DFT results

We ran HSE06 on the (0001) surface plane of heazlewoodite-type nickel subselenide (4.7 Å film) (remark: doubtful: it includes the strain energy of another functional's geometry) and found that its surface energy is 1.23 J/m².